PBEsol on r2SCAN geometries predicts that a Be substitutional on W (Be_W) in CW2 (No. 162) (remark: not checked against measurements) has a solution energy of Be relative to bulk Be and bulk W of 0.88 eV. HSE06 + one-dimensional multiphonon theory gives a Hf substitutional on In neighboring F in an interstitial position (Hf_In–F_i) in GaInO4Zn (No. 10) (with an ordered cation distribution, In sublattice site surrounded by 6 O at 2.19 Å on average, net spin moment 1 μB when the charge is +1 and 0 μB when it is 0, in a metastable geometry when it is +1) (remark: from an extrapolated curve; such values missed their lab check badly, and real capture can be far faster) a direct nonradiative multiphonon hole capture cross section at T = 300 K, initial charge state 0 of 2.5e-16 cm², a direct nonradiative multiphonon hole capture cross section at T = 150 K, initial charge state 0 of 6.1e-17 cm², a direct nonradiative multiphonon hole capture cross section at T = 450 K, initial charge state 0 of 4.6e-16 cm², a hole capture coefficient C_p at 300 K by direct multiphonon capture, initial charge state 0 of 2e-09 cm³/s and a thermal activation energy of σ_p near 300 K, hole capture by the defect in charge state 0 of 0.05 eV. harmonic transition-state theory on optB88-vdW//rev-vdW-DF2 gives the reaction Ni(iPr-amd)2* → Ni(iPr-amd)* + iPr-amd* on Al/Ni-terminated NiAl(110) precovered with 1.8 CH3CH(CH2)CH3 per nm² (1.64 nm² cell, iPr-amd: N,N'-diisopropylacetamidinate) (remark: the same calculation in rev-vdW-DF2 missed its lab check on clean surfaces' barriers; the barrier may be far too high, as the path may not begin at the reactant's lowest pose; the surface itself rearranges; the layer rearranges into a higher form than its reference, and a lower one may exist; any barrier to entering the layer is left out; may be too fast, as any rise to the separated fragments isn't counted) a log10 of the probability of reaction per impinging gas molecule at 300 °C, provided the layer does not block it of -4.1. r2SCAN ΔSCF on r2SCAN+rVV10 geometries gives a Cl atom (bonded to Si, and to Zr of the surface; accepting an H bond from O) of intact adsorbed Si(nPr)Cl3 on hydroxylated monoclinic ZrO2(-111), with 4.5 bridging OH per nm² (coverage 0.75 per nm²) (remark: not checked against measurements; partly dissociated, with a bond stretched by over 18%; at best metastable, as a reacted form is lower; a bond of the surface opens) a Cl 2p3/2 core-level shift with respect to Cl bonded to Si in free Si(nPr)Cl3 of -2.52 eV, an initial-state part of the Cl 2p3/2 shift (relative to Cl bonded to Si in gaseous Si(nPr)Cl3) of -1.01 eV and a final-state (screening) part of the Cl 2p3/2 shift (relative to Cl bonded to Si in gaseous Si(nPr)Cl3) of -1.51 eV. DFT (r2SCAN) gives interstitial Ni (Ni_i) diffusion in N2OSi2 (No. 36) (path: the lowest for long-range travel along one line, charge +1) (remark: a rival form or path lies close; the supercell may bias an open shell's anisotropy; not checked against measurements) a lowest principal component of the activation elastic dipole tensor, transition state minus the orientation average of the ground state (positive if the crystal expands) of 1.3 eV, a middle eigenvalue of ΔP = P_saddle − ⟨P_ground state⟩, with ⟨ ⟩ the average over orientations (positive for lattice expansion) of 2.6 eV and a ΔP_max, largest principal elastic dipole of the transition state after subtracting the orientation-averaged ground-state dipole (positive for dilatation of the crystal) of 6.3 eV. r2SCAN+rVV10 predicts that the Nb_4 cluster on α-cristobalite SiO2(101) (2.4 OSiMe3/nm², 2.4 OH/nm²) (remark: this method missed its lab check; reactions weren't searched for, so a lower one may exist) has a ΔE (surface-bond-breaking vs lowest-energy intact configuration) of -2.96 eV. ωB97M-V/SMD//B3LYP-D4 with 12 explicit outer waters plus a DLPNO-CCSD(T) correction found without them gives the loss of H⁺ and H2O from [Sc(HSO4)(H2O)6]²⁺ to give [Sc(SO4)(H2O)5]⁺ in aqueous solution (ligand, in any protonation state: sulfate) (remark: the same calculation in ωB97M-V/SMD missed its lab check; the method's mean absolute error on like measurements is 1.9 log units) a pKa value at 25 °C of -4.9. PW6B95-D3(BJ)//ωB97X-D3(BJ) gives Nb(NH2)F4 + NH3 → Nb(NH2)2F3 + HF (gas-phase protonolysis) (remark: the same calculation in ωB97M-V missed its lab check on activation energies; the saddle lies below the separated products) a 298 K activation enthalpy for the singlet channel measured from the separated-reactant asymptote of 57.4 kJ mol⁻¹. DFT (r2SCAN) predicts that Au on Si's site next to interstitial H in diamond cubic Si (Fd-3m) (in its lowest form at each charge) (remark: the spin is unsure) has an E(0/−1) - E_VBM of 0.46 eV, a shift per unit pressure of the (0/-1) defect level measured from the valence band edge, E_T − E_V of -8 meV/GPa and a pressure coefficient of E_C − ε(0/-1) of -9 meV/GPa. r2SCAN+rVV10 predicts that the reaction Si-Si + HBr → Si-Br + H-Si of one molecule with one Si-Si bond in amorphous SiOₓ with x = 1.75 (modelled as Si40O70) (at one 2.32 Å bond picked for a low transition state, with the attacked Si bonded to 3 O and 1 Si, and the leaving Si to 3 O and 1 Si at angles of 104°, 114° and 115° to the bond) (remark: the glass is a bond-switching model; other bonds change too) has a ZPE correction to the TS energy (relative to the gas-phase molecule and the empty glass) of 0.02 eV and a ZPE correction to the reaction energy (from the gas-phase molecule and pristine glass) of 0.10 eV. PBEsol on HSE06 geometries gives a Hg substitutional on Ga (Hg_Ga) in beta-Ga2O3 (charge +1, spin 1, on the Ga site with 6 O at a mean 2.00 Å, about Cs symmetry, nucleus: Ga with 4 O at 1.82 to 1.86 Å, 3.39 Å from the atom with the most spin, mean of 2 alike) (remark: the isotropic part lacks core polarization) a gallium-69 contact hyperfine constant of -13.7 MHz and a dipolar hyperfine coupling T(⁶⁹Ga) (A∥ = A_iso + 2T) of 0.98 MHz. HSE06 at r2SCAN's lattice predicts that a B substitutional on Ga neighboring a Sn substitutional on Ga (B_Ga–Sn_Ga) in zinc-blende AsGa (charge +1, Cs symmetry, local vibrational mode: the highest of 3) has a harmonic vibrational frequency (64-site supercell, single k-point) of 535 cm⁻¹.